Within DFT-r2SCAN, tetragonal Cu$_2$RhTa (I-4m2) is found to have an optical dielectric constant (real part, 633 nm) of 9.5 and an imaginary dielectric function ε$_2$(633 nm) of 24.
Within r2SCAN with spin–orbit coupling, monoclinic Ca$_2$NaSbBr$_8$ (P2/m) is found to have a SOC-induced valence-band spin splitting of 0.00 meV, a coefficient α of the SOC-induced valence-band spin splitting of 0.00 eV Å, a conduction-band spin splitting of 0.00 meV and a k-linear conduction-band spin-splitting coefficient of 0.00 eV Å.
Within DFT-r2SCAN, cubic Os$_2$Zr$_4$C (Fd-3m) is found to have a theoretical band gap with SOC of 0.00 eV.
rhombohedral TmRb$_2$Te$_3$O$_{12}$ (R-3m) was studied in DFT-r2SCAN, where its net spin magnetic moment with spin-orbit coupling, excluding 4f moments equals 1.00 μB per formula unit.